amorphous SiO2 with 4.1 OH per 100 Å² of surface, reaction Ru(tmm)(CO)3 → Ru(tmm)(CO)2* + CO (Ru(tmm)(CO)3 = tricarbonyl(trimethylenemethane)ruthenium) at a full inhibitor layer of (tert-butyl)(dimethylamino)dimethylsilane (bound by SiMe2(tBu)(NMe2) + H* → SiC6H15* + C2H7N; 2.1 per nm²), less one molecule per cell,, at a gas pressure of 10 Pa, in a 1.45 nm² simulation cell
functional: transition-state theory on HSE06-D3(BJ)//r2SCAN+rVV10
remark: not checked against measurements; one patch of a glass that a learned potential made; the slab has a lower form; with estimated vibrations
Arrhenius activation energy at 250 °C, relative to the adsorbed state: 1.79 eV
log10 of the rate constant from the adsorbed state in s⁻¹ at 250 °C: -5.3
lg(k_rev/s⁻¹), T = 250 °C: 10.6
log10 of the reaction probability at 250 °C: -17.3